r2SCAN on HSE06 geometries run on baddeleyite (zirconium(IV) oxide), nearest-neighbor V_O–V_O pair, charge -1, spin 1/2, on the O site with 4 Zr at a mean 2.21 Å and the O site with 4 Zr at a mean 2.21 Å, about Ci symmetry, nucleus: Zr with 6 O at 2.05 to 2.29 Å, 3.36 Å from the atom with the most spin, mean of 2 alike finished: Voronoi spin population of the atom = 0.059 electrons
RPBE//rev-vdW-DF2 run on Ni(CH2CCH2)Cp adsorbed on Ni-terminated δ-Ni2Si(100) (axes b < a < c) (remark: the same calculation in rev-vdW-DF2 missed its lab check) finished: formation energy referenced to solid Ni and gas-phase CH4 and H2 = 10.02 eV
HISS run on interstitial oxygen in amorphous indium zinc oxide (In:Zn = 2:1), site hosting a peroxo group at defect charge 0, one O having In neighbors at 2.07 and 2.37 Å, its partner Zn at 2.02 Å and In at 2.26 and 2.28 Å (remark: a learned potential made the glass; not checked against measurements, and a related check on crystals missed; a single hole may be bound too weakly; one site in one model; includes a lasting rearrangement of the glass) finished: effective U of the defect = -1.39 eV
r2SCAN run on In-Ga-Zn oxide (amorphous, 5:1:6 metal atomic ratio), O atom (bonded to 1 In and 3 Zn; 2.66 Å from the defect) at an O vacancy (charge 0; the missing O was bonded to 1 In and 3 Zn; nearest metals In at 1.5 Å, Zn at 1.5 Å, Zn at 2.4 Å, Zn at 2.9 Å and In at 3.5 Å) (remark: such values missed their lab check; a learned potential made the glass; it may ionize in a larger cell) finished: C_Q (e²qQ/h) of ¹⁷O = 3.34 MHz, quadrupolar asymmetry = 0.18
HSE06 run on ordered Ge0.25Si0.75 (space group #115), W_i defect, atomically ordered alloy (remark: a lower state may be missing; this method missed its lab check) finished: highest thermodynamically stable charge state = 1 e, lowest thermodynamically stable charge state = 0.00 e
HISS run on oxygen vacancy with 2 incorporated hydrogen atoms near the interface of amorphous HfO2 on amorphous InGaZnO4, 6.3 Å deep in a-InGaZnO4, measured from interface 1 (remark: one site in one model; the glass itself may hold the carrier; the passivant doesn't stay bonded at the defect; a nearby site is lower; a lower state of another sort isn't counted; includes a wider rearrangement of the stack; the same calculation in HSE06 missed its lab check) finished: (+4/+2) charge transition level above the VBM of amorphous InGaZnO4 = 2.92 eV
r2SCAN + T-matrix and Boltzmann transport run on aluminium nitride (AlN), Co_Al defect, charge state -1, 3 unpaired electrons, free-carrier scattering neglected, defect concentration 1 × 10²⁰ cm⁻³, directionally averaged (remark: this method missed its lab check on dopants that give free carriers; the defect's scattering is probably a little low; leaves out scattering by the defect's spin or reorientation) finished: lattice thermal conductivity κ_L at 200 K = 261 W m-1 K-1, lattice thermal conductivity κ_L at 400 K = 128 W m-1 K-1, lattice thermal conductivity κ_L at 600 K = 88.1 W m-1 K-1
r2SCAN run on nickel monosilicide (NiSi) (space group #62), (001) slab, MnP-type structure, axes b < a < c, 16.7 Å slab, relaxed in the 1×1 cell, cut between atomic planes 0.93 Å apart, with Si outermost on both sides, for the Ni atom 1.10 Å below the outermost atom finished: outward relaxation relative to the bulk-terminated position = -0.02 Å, lateral atomic relaxation from the bulk-truncated position = 0.00 Å, Bader charge = -0.56 e, minimum Ni-Si distance = 2.244 Å
r2SCAN run on F-doped Σ3 (112)[1-10] symmetric tilt grain boundary of fcc Cu, energetically preferred site, 0.63 nm² of boundary area per solute atom finished: closest F-Cu separation at the solute atom = 2.18 Å, Q_Bader(F solute) = -0.77 e, F solute Voronoi volume = 12.1 Å³
DD-r2SCAN run on monoclinic hafnium(IV) oxide, nearest-neighbor V_O–Nb_Hf pair, oxygen site having 3 hafnium neighbours, mean distance 2.08 Å, excess of spin-up over spin-down worth 1 μB at charge +2 and 0 μB at charge +1 (remark: a lower electronic state was found; such values missed their lab check) finished: vertical photoluminescence energy for electron capture at charge +2 = 1.49 eV, E_opt (vertical), electron photoionization to the conduction band from charge +1 = 3.60 eV
rev-vdW-DF2 run on CH2CHC(O)CHC adsorbed on Ru(0001) (remark: this method missed its lab check) finished: formation energy E_f with respect to gaseous CH4, H2O and H2 = 4.05 eV
ωB97M-V/SMD//B3LYP-D4 with 12 explicit outer waters run on reaction [Ga(C2H4NO2)(H2O)4]²⁺ + C2H4NO2⁻ ⇌ [Ga(C2H4NO2)2(H2O)2]⁺ + 2 H2O in aqueous solution, ligand, in any protonation state: glycinate (remark: this method missed its lab check; the method's mean absolute error on like measurements is 1.8 log units) finished: lg K for complex formation at 25 °C = 9.1, standard reaction Gibbs energy at 25 °C = -52.1 kJ/mol
transition-state theory on r2SCAN+rVV10 run on amorphous silicon oxycarbide with 9% C and no H (modelled as Si42C10O64), reaction Si-O + H2O → Si-OH + H-O of one molecule with one Si-O bond, at one 1.63 Å bond picked as typical, with the attacked Si bonded to 4 O, and the leaving O to 2 Si at an angle of 134° to the bond (remark: not checked against measurements; the glass is a bond-switching model; the attacked bond doesn't fully break; no tunnelling or back reaction) finished: base-10 logarithm of the ZPE-inclusive rate prefactor in s⁻¹ at 900 °C = 13.1
HSE06 run on SiO2 on Si3N4, added Cl atom (bonded to 1 Si at 2.02 Å; 1.0 Å into the amorphous SiO2 from the interface) at a Si dangling bond (backed by two N and one O) with added Cl (charge 0; 0.1 Å into the amorphous SiO2 from the interface) in a stack (remark: one small model of the interface) finished: IAO-derived net atomic charge q(Cl) in the ground state = -0.26 e
scalar-relativistic MP2 run on isolated neutral Cd–Hf atom pair, ΔE = E_pair − ΣE_atom, lowest electronic state identified (remark: not checked against measurements) finished: V(r = 0.45 Å) = 5355.0 eV, V(r = 0.9 Å) = 404.2 eV, V(r = 1 Å) = 250.0 eV
r2SCAN+rVV10 run on Ce-substituted Pca2₁ Hf0.5Zr0.5O2, 6.25% of cation sites, (111) epitaxial film, biaxial strain of +2%, alloy modelled by one Hf15Zr15Ce2O64 SQS, spatially uniform switching by oxygen transit through the metal planes, via Pbcm finished: mean anion shift relative to the cation sublattice = 0.768 Å, path-averaged effective charge of an anion = -2.04 e
transition-state theory on rev-vdW-DF2//r2SCAN+rVV10 run on clean TiN(100), reaction [C2H3O2]* + Ru(C6H6)(chd) → [C2H3O2]Ru(C6H6)* + chd (Ru(C6H6)(chd) = (benzene)(1,3-cyclohexadiene)ruthenium) at a full inhibitor layer of acetic acid (bound by AcOH → C2H3O2* + ½ H2; 5.6 per nm²), 1.78 nm² surface unit cell, gas-phase pressure of 10 Pa (remark: not checked against measurements; a higher saddle may lie on the way; a spectator ligand has slipped on or left its metal; from a constrained structure, not a true saddle; the constraint may raise the top; with estimated vibrations) finished: log10 of the reverse rate constant in s⁻¹ at 250 °C = 3.0
ωB97M(2)//PBE0-D3(BJ) run on gas-phase reaction [Ca(OMe)2]2 → 2 Ca(OMe)2 (remark: not checked against measurements) finished: dissociation enthalpy at 298 K = 236.2 kJ/mol
r2SCAN run on wurtzite Al0.67Sc0.33N co-doped with Ca on 2.08% of cation sites and O on 2.08% of anion sites, zero stress, single Al31Sc16CaN47O SQS, monodomain state (remark: not checked against measurements) finished: elastic modulus C11 = 302 GPa, elastic modulus C12 = 146 GPa, elastic modulus C13 = 131 GPa, elastic modulus C33 = 199 GPa, elastic modulus C44 = 101 GPa
CCSD(T)//PBE0-D3(BJ) run on the gas-phase reaction Al(N(CH3)2)2(MeCp) → Al(MeCp) + CH3N(CH3)N(CH3)CH3 (remark: not checked against measurements) finished: heat of reaction, ΔH, at 298 K = 264.2 kJ/mol
harmonic transition-state theory on RPBE//rev-vdW-DF2 run on elementary step (CH3)3CNH2* + * → CH3C(CH2)(CH3)NH2* + H* on W(110) finished: log10 of the forward rate constant in s⁻¹ at 200 °C = 5.1, log10 of the forward rate constant in s⁻¹ at 300 °C = 6.3, log10 of the forward rate constant in s⁻¹ at 400 °C = 7.2, log10 k_b (s⁻¹ per site, unit coverages) at 300 °C = 3.0, log10 of the reaction probability per incident gas molecule at 300 °C = -7.5
r2SCAN+rVV10 run on unsupported 8-cation-layer Hf0.5Zr0.5O2 (110) slab cleaved from the monoclinic P21/c phase, layered Hf/Zr ordering, 4 adsorbed H2O per face, 38 Å² surface cell (remark: this method missed its lab check) finished: E_surf (mean of both faces, relative to the crystal and free H2O at 0 K) = -0.65 J/m2, E_ads per H2O on the clean slab (negative if exothermic) = -1.461 eV
r2SCAN-D4//ωB97X-D3(BJ) run on gaseous RhF3⁺, doublet, cation of: rhodium trifluoride (remark: a ground state's spin is unsure) finished: quartet-state electronic energy with respect to the doublet state = -0.16 eV
harmonic transition-state theory on rev-vdW-DF2 run on transformation of surface-bound Ta(NH)Cl4 into surface-bound Ta(HCl)NCl3 on the nitrogen-terminated (10-11) face of epsilon-TaN (remark: this method missed its lab check on barriers; the barrier may be too low, as DFT didn't follow the whole path; the barrier may be far too high, as the path may not begin at the reactant's lowest pose) finished: log10 of the reverse rate constant in s⁻¹ at 300 °C = -0.3